vapor-phase elimination of atomic Cl from CH2Cl2 to give CH2Cl by B2GP-PLYP-D3(BJ)//ωB97X-D3(BJ) (remark: not checked against measurements) → BDE at 0 K 3.24 eV
alpha-Al2O3 [R-3c], Si on Al's site next to a vacancy of Al, charge 0, spin 1, about C1 symmetry, nucleus: Al with 6 O at 1.80 to 2.07 Å, 1.94 Å from the atom with the most spin, mean of 2 alike by r2SCAN on HSE06 geometries → ²⁷Al CQ 1.98 MHz, integrated spin magnetization in the atom's Voronoi volume -0.006 electrons
aqueous-phase Si–Cl scission of SiCl(OH)2-Cl by HF, with 3 extra explicit water molecules and 1 M etchant, via an associative route by DLPNO-CCSD(T)/CBS//B3LYP-D4 plus ωB97M-V/SMD solvation (remark: this method missed its lab check) → relative Gibbs energy of the pre-reactive complex (25 °C, separated reactants as zero) 21.1 kJ mol⁻¹, first transition-state Gibbs energy referenced to infinitely separated reactants (silicon–fluorine bond formation and 2 hydrogen transfers, 25 °C) 54.2 kJ mol⁻¹, G_rel of the intermediate (adduct, 25 °C, separated reactants as reference) 4.3 kJ mol⁻¹, free energy of the second transition state (Si–Cl bond breaking) relative to the isolated reactants at 25 °C 6.6 kJ mol⁻¹, ΔG of the product complex vs. separated reactants (25 °C) -29.6 kJ mol⁻¹
a-InGaZnO4 (cooling rate 270 K/ps), Zn atom (neighbours O at 1.93, 2.03 and 2.06 Å; H at 1.72 Å; nearest metal Ga at 2.78 Å; 1.72 Å from the defect) at an O vacancy holding one H (charge -1; as H on metal; the missing O was bonded to 2 In and 2 Zn; nearest metals Zn at 1.9 Å, In at 2.0 Å, In at 2.5 Å, Zn at 2.8 Å and In at 3.5 Å) by r2SCAN ΔSCF (remark: not checked against measurements; a learned potential made the glass; metals trap two of the electrons, and in HSE06 such forms are almost never as stable as charge +1; includes a lasting rearrangement of the glass; without the cell's charged background, about 0.2 eV higher per unit of positive charge) → Zn 2p core-level binding energy shift relative to the Zn average in the defect-free film 0.67 eV
Cu4Hf3Si4 [Immm, #71], r2SCAN-optimized geometry with lattice parameters a < b < c by LAK + Boltzmann transport with a constant mean free path (remark: not checked against measurements) → three-axis-averaged transverse orbital Δρ/ρ(0) at Bℓ = 100 T nm (ℓ the mean free path) 1.6 %, three-axis-averaged transverse orbital Δρ/ρ(0) at Bℓ = 1000 T nm (ℓ the mean free path) 47 %, relative resistivity change from orbital motion in a longitudinal magnetic field, averaged over three axes at Bℓ = 100 T nm 0.92 %, relative resistivity change from orbital motion in a longitudinal magnetic field, averaged over three axes at Bℓ = 1000 T nm 20 %
Ru [P63/mmc, #194], atomic fluorine adsorbed on the (0001) surface, stepped (01-19), unreconstructed, step type: A (close-packed, square microfacet), step sequence: alternating A/B, avg. terrace width: 10.5 Å, F line density: 1 per 8.1 Å of step, F site: fcc hollow at the step, bonded neighbors: 2 Ru (terrace) + 1 Ru (step foot) by PBEsol → z − z(unrelaxed step edge) -0.52 Å, lateral offset from the unrelaxed step edge toward the lower terrace 3.24 Å, nearest F–Ru separation 2.22 Å
Si–N bond cleavage in the silicon nitride cluster model Si(OH)3-NH2 by two HF molecules in aqueous solution, 1 M pre-complexed etchant, +3 explicit H2O, associative route by r2SCAN-D4/SMD//B3LYP-D4 (remark: this method missed its lab check; the change with temperature is unreliable; ωB97M-V's Si-N barriers are far below those from measured etch rates) → log₁₀(k_TST/s⁻¹) per bond (80 °C, [preassociated etchant] = 1 M) 10.7
Si2Ti [Fddd, #70], Mn interstitial migration, lattice constants ordered as a < b < c by RPBE on r2SCAN geometries (remark: not checked against measurements) → barrier to long-range 3D migration 0.78 eV, E_sol of Mn at the highest saddle point (μ_Mn = E_bulk) 2.74 eV
an isolated pair of neutral P and Ni atoms, lowest electronic state found, head-on collision, by centre-of-mass energy by scalar-relativistic Hartree-Fock (remark: not checked against measurements) → minimum interatomic separation R_min in a collision at 3 eV 1.759 Å, minimum interatomic separation R_min in a collision at 10 eV 1.442 Å, minimum interatomic separation R_min in a collision at 30 eV 1.146 Å, minimum interatomic separation R_min in a collision at 100 eV 0.884 Å, minimum interatomic separation R_min in a collision at 300 eV 0.684 Å, minimum interatomic separation R_min in a collision at 1000 eV 0.4664 Å
zinc-blende Si0.5Ge0.5, interstitial Cu atom, ordered alloy, q = +1 by r2SCAN (remark: such values missed their lab check; one k-point can split like atoms by about 0.3 eV; the frozen core may make Si's shifts 10 to 20% too large) → initial-state Si 2p core-level binding-energy shift relative to the perfect crystal, averaged over 4 atoms 2.5 Å from the defect center 0.43 eV, initial-state Si 2p core-level binding-energy shift relative to the perfect crystal, averaged over 5 atoms 4.6 Å from the defect center 0.25 eV
OH-terminated α-cristobalite SiO2(101) bearing 4.9 single Si–OH groups per square nanometer, Hf atom (in AlCl3HHfO2; bonded to O and 3 Cl, and to O of the surface) of the adsorbed product of the step Al-O-H* + HfCl4 → Al-O-HfCl3* + HCl (earlier: AlMe3 monomer binds at O-H and loses Me as CH4, then H2O replaces the grafted group's Me with OH, releasing CH4 (twice)), at a coverage of 0.61/nm² by r2SCAN ΔSCF on r2SCAN+rVV10 geometries (remark: not checked against measurements; the product may have lower forms; less sure for a transition metal in a compound) → ΔBE(Hf 4f7/2) vs. gas-phase HfCl4 (reference Hf bonded to 4 Cl) -1.36 eV, ΔBE_initial(Hf 4f7/2) vs. Hf bonded to 4 Cl in HfCl4(g) -0.82 eV, final-state term of ΔBE(Hf 4f7/2) vs. gas-phase HfCl4 (reference Hf bonded to 4 Cl) -0.54 eV
CoSi2 [Fm-3m], Ag migration by the vacancy mechanism, on Co's site, paired with a vacancy of Co by r2SCAN (remark: not checked against measurements) → solute–vacancy binding energy (positive = attractive) -0.02 eV
electron-attachment-induced dissociation of vapor-phase CH2=CF into C2HF⁻ and neutral H, parent molecule: 1-fluorovinyl radical by r2SCAN-D4//ωB97X-D3(BJ) (remark: not checked against measurements) → thermodynamic threshold (T = 0 K) 2.47 eV
NTa [P-6m2, #187], randomly distributed Ta vacancies, c = 5.9/100 per lattice site, or 12% relative to Ta sites only by r2SCAN on PBEsol geometries → approximate relative contribution of tantalum to the PDOS at EF 89 %, approximate relative contribution of nitrogen to the PDOS at EF 11 %
polar orthorhombic ZrO2 with Ti substituting for 6.25% of the cations, (001) film with εxx = εyy = -1% in the film plane, one Zr30Ti2O64 SQS supercell, all polar units switched together via the tetragonal phase by LDA (remark: the same calculation in r2SCAN+rVV10 missed its lab check; real films switch at far lower fields) → Ec (intrinsic, max. path slope, forward) 9.5 MV/cm, intrinsic coercive field from the maximum slope of the switching path, backward 10.7 MV/cm
amorphous Si3N4 with 4.3×10¹⁴ cm⁻² NH2 and 4.3×10¹⁴ cm⁻² NH, reaction C3H8Cl2NSi* + H* → C3H9Cl2NSi at a full inhibitor layer of trichloro(propyl)silane (bound by Si(nPr)Cl3 + H* → SiC3H7Cl2* + HCl; 2.6 per nm²), cell footprint 1.16 nm² by transition-state theory on r2SCAN+rVV10 (remark: this method missed its lab check on layers' densities and losses; its edge-sharing tetrahedra may be unusually reactive; one patch of a glass that a learned potential made; other bonds change too; the slab has a lower form) → common logarithm of the rate coefficient for the reverse process (per second) at 250 °C 7.2, Arrhenius activation energy of the gaseous product's desorption step, 250 °C 0.80 eV, lg(A/s⁻¹), desorption of the gaseous product, T = 250 °C 18.2, 250 °C desorption rate constant of the gaseous product, as log10(k/s⁻¹) 10.5
aqueous SiF-NH at a corner of the cage Si4(NH)6, whose other corners bear H, before any attack on the bond shown by the dash by B3LYP-D4/C-PCM → internuclear distance of the scissile Si–N bond to the leaving group 1.723 Å
clean (110) facet of Mo, reaction Si(nBu)(OH)3 → Si(nBu)(OH)2* + OH* (Si(nBu)(OH)3 = butyltrihydroxysilane), cell footprint 1.12 nm² by r2SCAN+rVV10 (remark: this method missed its lab check on barriers) → energy barrier with respect to the adsorbed state 0.18 eV, transition-state level, with the zero of energy at the separated reactants -1.84 eV
elementary step IrF5* + * → IrF4* + F* on Ir(211) by optB88-vdW//rev-vdW-DF2 (remark: the same calculation in rev-vdW-DF2 missed its lab check) → Ea from the adsorbed reactant 0.13 eV
gas-phase reaction CoCp2 + Si(OH)4 → Co(OSi(OH)3)Cp + CpH, second reactant: a molecular model of a silanol, in a model with no Si-H; surface modeled: silica by ωB97M-V//ωB97X-D3(BJ) (remark: not checked against measurements; the saddle lies below the separated products) → enthalpy of activation at 298 K relative to the separated reactants on the quartet path 50.3 kJ mol⁻¹
B4 OZn, vacancy–Mg defect pair (Vac_{Zn}–Mg_{Zn}), charge -1, spin 1/2, about Cs symmetry, nucleus: Zn with 4 O at 1.96 to 1.99 Å, 4.81 Å from the atom with the most spin, mean of 2 alike by DD-PBE0 on HSE06 geometries → integrated spin magnetization in the atom's Voronoi volume 0.001 electrons
dissociation step *RhH(PF3)4 → *RhH(PF3)3 + *PF3 on P/Rh(111) with 5.1 P atoms per nm² already on the surface, 1.57 nm² of surface per periodic cell by optB88-vdW//rev-vdW-DF2 (remark: this method puts whole depositions too far uphill; the surface itself rearranges) → ΔrE for separately adsorbed species -1.51 eV
Cu [Fm-3m, #225], one phosphorus atom captured by a single vacancy, equilibrated vacancies, P_P2 = 1 bar, provided no compound phase forms by RPBE on rescaled r2SCAN geometries (remark: not checked against measurements) → log10 of the equilibrium concentration of dissolved P in atoms per host atom at 800 °C -2.1
a shorted capacitor of tetragonal (P4mm) PbTiO3 (001) between VO2-ended SrVO3(001) electrodes, 17 cation planes thick, ending in PbO, cubic perovskite SrVO3 strained to fit the film, abrupt single-domain model by r2SCAN+rVV10 (remark: the same calculation in HSE06 missed its lab check; carriers spilled into the film in r2SCAN+rVV10, so barriers and fields reflect a pinned band edge, not the interface) → Schottky barrier for electrons ΦBn (P away from the contact) 0.72 eV, electron Schottky barrier height with polarization pointing toward the interface -0.43 eV, Schottky barrier for holes ΦBp (P away from the contact) 1.28 eV, hole Schottky barrier height with polarization pointing toward the interface 2.42 eV